Task: estimate the r2SCAN on HSE06 geometries result for Pt_Al in sapphire (Al2O3) (charge 0, spin 1/2, about C1 symmetry, nucleus: Pt with 6 O at 2.00 to 2.19 Å, part of the defect and with the most spin).
Answer: Voronoi spin population of the atom 0.608 electrons

Q: What does rev-vdW-DF2 give for the band of the O-H stretch of OH bonded to Hf (the highest in wavenumber of 3 such; one mode per cell) at the reacting site before the step Hf-O-H* + Zr(NMe2)4 → Hf-O-Zr(NMe2)3* + HNMe2 (earlier: HfCl4 binds at O-H and loses Cl as HCl, then H2O replaces the grafted group's Cl with OH, releasing HCl (three times)) on (101) surface of α-cristobalite SiO2 with 4.9 Q³ silanols/nm² (1.6 nm² surface cell) (remark: not checked against measurements)?
A: The IR band intensity per simulation cell (electric field along the surface normal) is 100 km/mol.

Q: What does r2SCAN on HSE06 geometries give for Y on Hf's site next to Y on Hf's site in monoclinic HfO2 (space group P21/c) (charge -1, spin 1/2, about C1 symmetry, nucleus: Y with 7 O at 2.17 to 2.31 Å, part of the defect, 2.26 Å from the atom with the most spin) (remark: a lower, rearranged state exists)?
A: The Voronoi spin population of the atom is -0.006 electrons.

Task: estimate the HSE06 on r2SCAN geometries result for an O atom (bonded to 2 In and 2 Ga; 3.18 Å from the defect) at interstitial H (charge +1; as a hydroxyl; nearest metals Ga at 2.4 Å, In at 2.6 Å, In at 2.7 Å, In at 3.4 Å and In at 3.6 Å) in indium gallium oxide (amorphous, 3 In per 1 Ga) (remark: such values missed their lab check; a learned potential made the glass).
Answer: ¹⁷O quadrupole coupling C_Q (eQV_zz/h) -3.48 MHz